Simulation summary

compound  space group  case  functional  remark  result
clean W(110)  -  reaction Hf(NEtMe)4 → C12H31HfN4* + H* (by C-H scission; Hf(NEtMe)4 = tetrakis(ethylmethylamido)hafnium) at a full inhibitor layer of acetylacetone (enol) (bound by Hacac → C5H7O2* + ½ H2; 2.7 per nm²), 1.48 nm² cell, gas at 10 Pa  transition-state theory on optB88-vdW//r2SCAN+rVV10  not checked against measurements; a product has no bond to the surface, and might desorb; with estimated vibrations  log10 of the backward rate constant (s⁻¹) at 250 °C -0.4
a Si dangling bond (backed by two Si and one O) with added NH2 near the interface of HfO2/SiO2 on Si(001)  -  0.6 Å into the Si from interface 1, the upper (001) face of Si against SiO2  r²SCAN  one site in one model; shallow levels aren't counted; a lower structure may be missing  most stable charge state over the full Si bandgap 0.00 e
monoclinic (P21/c) ZrO2 with Gd on 3.12% of the cation sites and F on 1.56% of the anion sites  -  stress-free, one quasi-random Zr31GdO63F cell  r2SCAN+rVV10  not checked against measurements  energy relative to the polar orthorhombic Pca2_1 phase -29.7 meV per formula unit
reaction MoO(Cp)* → MoO* + (Cp)* on Mo(321)  -  -  rev-vdW-DF2  -  molybdenum-carbon distance in the activated complex (bond being broken) 2.56 angstrom; imaginary frequency of the transition state (magnitude, rigid slab) 37 1/cm; total net Bader charge of the adsorbed species in the TS geometry -1.57 e; ΔZPE‡ (forward) 0.00 eV
antipolar orthorhombic (Pbca) Hf0.5Zr0.5O2 with Ga on 6.25% of the cation sites and compensating vacancies on 1.56% of the O sites  -  clamped to the polar phase's (111) plane at -2% biaxial strain, in its own lowest orientation, one quasi-random Hf15Zr15Ga2O63 cell  r2SCAN+rVV10  not checked against measurements  calculated energy gap (counting any defect levels) 3.89 eV
otherwise H-terminated Si(001)-2×1  -  band of the twist of SiH2 bonded to Cl and Si (one mode per cell) at the reacting site after the step SiH2Cl2(g) → SiH2Cl* + Cl* (at the two atoms of one dimer (bare Si and bare Si)), 2.4 nm² cell  rev-vdW-DF2  not checked against measurements; the product may have lower forms  I_IR per cell (E ⊥ surface) 0.0 km/mol
clean Cu(111)  -  tricarbonyl(trimethylenemethane)ruthenium adsorbed on a full inhibitor layer of CF3COOH (bound by CF3COOH → C2O2F3* + ½ H2; 6.1 per nm²), less one molecule per cell,, 1.48 nm² cell, gas at 10 Pa  transition-state theory on rev-vdW-DF2//r2SCAN+rVV10  not checked against measurements; with estimated vibrations  base-10 logarithm of the equilibrium fractional coverage of the intact adsorbate at 250 °C, without reactions -9.4
the gas-phase reaction BH2OCH(CH2N(CH3)2)(CH3) → CH3N(CH3)CH2CHCH2 + BH2OH  -  -  r2SCAN+rVV10//PBE0-D3(BJ)  the same calculation in ωB97M-V missed its lab check on main-group barriers  single-step activation enthalpy at 298 K 244.6 kJ/mol
gaseous GaCl2(NMe3)  -  name: dichloro(trimethylamine)gallium  PBE0-D3(BJ)//ωB97X-D3(BJ)  not checked against measurements  vertical ionization energy 7.57 eV; adiabatic ionisation potential (AIP) 6.33 eV; VEA 1.14 eV; AEA 2.16 eV; E(neutral) − E(anion) at the anion's equilibrium geometry 3.05 eV
surface of dried amorphous SiO2, with exposed Si atoms under strain and 1.4 free OH per square nanometre  -  O atom (in C3H9HfO3; bonded to C and Hf; accepting an H bond from O; one of 2 alike) of reacted Hf(OMe)4 (split into C3H9HfO3 (on O and Si) and CH3O (on Si)), coverage 0.69 per nm²  HSE06 ΔSCF on r2SCAN+rVV10 geometries  its lab check passed, but had no case like this; one small patch, and a learned potential made the glass; the surface is metastable, as it has a lower form; other products may be lower  O 1s binding energy (referenced to the vacuum level of the adsorbate-free surface, calibrated to one measured line) 536.54 eV; O 1s chemical shift referenced to the substrate's own O 1s line -1.62 eV
Si-terminated bare CoSi2(111) surface (outermost trilayer Si-Co-Si)  -  surface Co atom (bonded to 7 Si, and to I of the adsorbate; 0.4 Å below the adsorbate-free surface's top heavy atom) beside intact adsorbed HI, coverage 0.91 per nm²  PBEsol ΔSCF on r2SCAN+rVV10 geometries  its lab check passed, but had no case like this; its calibration, in a metal, may not carry over; at best metastable, as a reacted form is lower  E_B(Co 2p3/2) (E_F = 0, calibrated to one experimental line) 778.30 eV
4H-silicon carbide  -  pair made of a silicon monovacancy and a phosphorus-on-carbon substitution, on the hexagonal site of Si and the quasi-cubic site of C, net spin 1 μB at charge 0 and 0 μB at charge -1  HISS  the same atoms are lower as another defect; the spin is unsure; it has rearranged away from the named sites; one charge would lose its carrier to a band; such values missed their lab check  vertical defect-to-conduction-band transition energy, initial charge -1 2.16 eV; vertical emission energy for radiative hole capture at charge state -1 1.52 eV
cyclo[CH2CH2CH2CH2CH] adsorbed on Al-terminated γ-TiAl(110)  -  -  optB88-vdW//rev-vdW-DF2  the same calculation in rev-vdW-DF2 missed its lab check  energy of formation from CH4(g) and H2(g) 3.76 eV
HZO  Cmmm  scandium-on-hafnium substitution  r2SCAN with HSE06 band edges + a polaron self-interaction correction  less sure for a partly filled d or f shell; the host's gap may be too narrow; this method missed its lab check  charge-state transition level (0/-) referenced to the VBM 0.62 eV; charge-state transition level (0/-) under the CBM 4.68 eV
O in place of N in the a-HfO2 stack between TaN(001) electrodes, with an added 4.8 O/nm²  -  4.4 Å inside the electrode from interface 1, at a site bonded to 6 Ta, 8.0×10¹³ per cm²  HSE06  one site in one model  net Bader charge of the O atom -1.45 e
wz-AlN with Zr and compensating vacancies on 12.5% and 4.17% of the cation lattice sites, respectively  -  stress-free, one quasi-random Al40Zr6N48 cell  r2SCAN+rVV10  -  ε_⊥^S (static, E ⊥ c) 8.90; static dielectric constant parallel to c at constant strain, ε_∥^S 13.25